{"formula": "Hf2ReIr", "sg": "Fm-3m, No. 225", "case": "(111) surface plane", "xc": "DFT (r2SCAN)", "surface energy per unit area [J m⁻²]": 2.97}
{"formula": "Pd5ZnAl5", "sg": "P3m1", "case": "(11-20) surface", "xc": "DFT (r2SCAN)", "surface energy per unit area [J m⁻²]": 1.38}
{"formula": "SnGeSiO6", "sg": "P4_2nm, No. 102", "case": "(201) surface plane", "xc": "DFT (r2SCAN)", "surface energy per unit area [J m⁻²]": 1.01}
{"formula": "manganese telluride", "sg": "F-43m, No. 216", "case": "(331) surface plane", "xc": "r²SCAN+rVV10", "remark": "may be polar", "surface energy per unit area [J m⁻²]": 0.58}
{"formula": "Os2GeSi", "sg": "P2_1, No. 4", "case": "(010) surface plane", "xc": "DFT (r2SCAN)", "remark": "may be polar", "surface energy per unit area [J m⁻²]": 2.09}
{"formula": "BaNiIr", "sg": "Imma, No. 74", "case": "(011) surface plane", "xc": "DFT (r2SCAN)", "surface energy per unit area [J m⁻²]": 0.34}
{"formula": "NbV3O10", "sg": "P2_1, No. 4", "case": "(100) surface plane", "xc": "DFT (r2SCAN)", "surface energy per unit area [J m⁻²]": 0.59}
{"formula": "Hf8ON2", "sg": "C2/m, No. 12", "case": "(11-1) surface plane", "xc": "DFT (r2SCAN)", "surface energy per unit area [J m⁻²]": 2.23}
{"formula": "CaCdBe2F8", "sg": "I-4, No. 82", "case": "(110) surface plane", "xc": "DFT (r2SCAN)", "surface energy per unit area [J m⁻²]": 0.75}
{"formula": "BeIn2S4", "sg": "I-4", "case": "(121) surface", "xc": "DFT (r2SCAN)", "remark": "may be polar", "surface energy per unit area [J m⁻²]": 0.62}
{"formula": "Sr2CaAlO4F", "sg": "Ima2", "case": "(010) surface", "xc": "DFT (r2SCAN)", "surface energy per unit area [J m⁻²]": 1.11}
{"formula": "ZnTa3S6", "sg": "P2_1/m, No. 11", "case": "(101) surface plane", "xc": "DFT (PBEsol)", "remark": "perhaps lowered by a distortion", "surface energy per unit area [J m⁻²]": 0.42}
{"formula": "ZrOSe", "sg": "P2_13, No. 198", "case": "(211) surface plane", "xc": "r²SCAN+rVV10", "surface energy per unit area [J m⁻²]": 1.12}
{"formula": "MgIrSn", "sg": "F-43m", "case": "(111) surface", "xc": "DFT (r2SCAN)", "surface energy per unit area [J m⁻²]": 1.02}
{"formula": "Ba2Cu3Si", "sg": "P6/mmm, No. 191", "case": "(20-21) surface plane", "xc": "DFT (r2SCAN)", "surface energy per unit area [J m⁻²]": 0.58}
{"formula": "Rb32HfTi7O32", "sg": "P1, No. 1", "case": "(100) surface plane", "xc": "DFT (r2SCAN)", "surface energy per unit area [J m⁻²]": 0.42}